DFT results

* KSr3Ir6O19 (R3), neutral vacant O site (Vac_O): DFT (r2SCAN) total magnetic moment difference (cell with one vacancy minus perfect cell) 1.17 Bohr magnetons
* Cu2ZnSiTe4 (Pc), (1 1 0) surface plane: DFT (r2SCAN) specific surface energy 0.27 J/m²
* LuTa3O9 (Pmc2_1): DFT (r2SCAN) ΔHf -3.27 eV/atom
* ordered Sn0.125Ge0.75Si0.125 (I-42m): r2SCAN+rVV10 compression modulus 72 GPa
* Fe2PdPt (P4/mmm), (1 1 1) surface plane, slab: large: RPBE adsorption energy of atomic oxygen at the GGA-RPBE level 0.03 eV
* K4Zn5W6O25 (R3): DFT (r2SCAN) mean atomic volume 20.9 Å³ per atom
* NiW5Mo2S14 (P1), interstitial H: r2SCAN+rVV10, against HSE06's band edges donor energy level below the bottom of the conduction band 0.71 eV, acceptor ionisation energy (EA − EV) 1.00 eV, deepest defect level measured from the nearest band edge 0.43 eV, E_f(H_i⁺, EF = E_VBM) 1.55 eV
* Hf4Ge3 (I-43d): DFT (r2SCAN) ρ_calc 11.62 g/cm^3, formation energy with respect to competing phases 76 meV/atom, E_coh 5.98 eV/atom, Fermi-level density of states 0.54 per eV per atom
* Co3IrSi8 (Pm-3m): DFT (r2SCAN) net magnetic moment μ 0.00 Bohr magnetons per atom
* AlTe3 (Ibam), (0 1 0) surface plane: r2SCAN+D4 (remark: perhaps lowered by a distortion) specific surface energy 0.14 J/m²
* NiMnAl2O6 (P-1): r2SCAN+U shear modulus 135 GPa, elastic modulus 339 GPa
* HoIr2P2 (P-3m1): DFT (r2SCAN) ρ_calc 11.92 g/cm^3, Fermi-level density of states 0.451 per eV per atom